Q: What does RPBE//rev-vdW-DF2 give for Hf(HCl)(NH)Cl3 adsorbed on Hf/N-terminated HfN(100) (remark: the same calculation in rev-vdW-DF2 missed its lab check; some starts fell apart, so it may be short-lived)?
A: The formation energy ΔE_f with respect to solid hafnium and gaseous HCl, NH3 and H2 is -7.43 eV.

Task: estimate the r2SCAN result for an O atom (bonded to 3 Ga at 1.85 to 2.05 Å) in amorphous In-Ga oxide (In:Ga = 1:5) (defect-free, quenched sample 3) (remark: such values missed their lab check; a learned potential made the glass).
Answer: ¹⁷O C_Q 4.46 MHz and EFG asymmetry parameter η 0.21